First-principles data

1. RuB3 (P-6m2): r²SCAN D_calc 6.74 g/cm^3, E_coh per atom 6.38 eV atom⁻¹, DOS(EF) 0.558 per eV per atom